NiAs-type ZrTe(11-20) surface, 7.5 Å thick film by DFT (PBE) → D(E) averaged from about 0.4 eV below to about 0.4 eV above E<sub>F</sub> 0.688 states/eV per atom
orthorhombic Mg1 Te3 Zn2(1 0 0) surface (Imm2, orthorhombic), 4.4 Å thick film by HSE06@PBE → electron affinity χ 2.70 eV